First-principles data

| Formula | Case | Theory | Remark | Result |
|---|---|---|---|---|
| free-standing (011) slab of monoclinic (P21/c) ZrO₂ with 8 cation layers | with 1 × (3 O replaced by 2 N) on each face per 38 Å² cell | r²SCAN+rVV10 | not checked against measurements | mean bond length in cation layer 1 (counted from the surface, mean of both faces) 2.085 Å; mean bond length in cation layer 2 (counted from the surface, mean of both faces) 2.142 Å; mean bond length in cation layer 3 (counted from the surface, mean of both faces) 2.147 Å; mean bond length in cation layer 4 (counted from the surface, mean of both faces) 2.138 Å |
| a free-standing (-111) film of 5 cation layers cut from monoclinic (P21/c) HfO2 | with 4 HF taken up on each face per 44 Å² cell | r²SCAN+rVV10 | not checked against measurements | mean bond length in cation layer 1 (counted from the surface, mean of both faces) 2.124 Å; mean bond length in cation layer 2 (counted from the surface, mean of both faces) 2.123 Å; mean bond length in cation layer 3 (counted from the surface, mean of both faces) 2.125 Å |
| Pca2_1 Hf₀.₅Zr₀.₅O₂ (100) slab in vacuum (2 cation layers) | polar axis c, Hf and Zr in alternate planes, with 2 × (O replaced by 2 F) on each face per 26 Å² cell | r²SCAN+rVV10 | not checked against measurements | mean bond length in cation layer 1 (counted from the polarization's positive face) 2.095 Å; mean bond length in cation layer 2 (counted from the polarization's positive face) 2.091 Å |